{"compound": "ZnTiO3 (10-14) (R-3)/CdS (110) (F-43m) interface", "method": "r2SCAN+rVV10", "work of separation [J/m^2]": 0.65, "minimum interfacial distance [Å]": 2.22, "interface dipole Δ [eV]": 0.25}
{"compound": "Ba (110)–W-terminated W2B (001) interface", "method": "r2SCAN+rVV10", "work of separation [J/m^2]": 1.97, "interfacial work of adhesion (bounded above by 2γ of the metal) [J/m^2]": 0.80, "contact angle [degrees]": 0, "film–substrate separation [Å]": 2.91}